{"compound": "HfZrTi2Se8", "space_group": "P2/m, monoclinic", "method": "r2SCAN+rVV10", "density of states within about 0.4 eV of the Fermi level [states/eV per atom]": 0.181}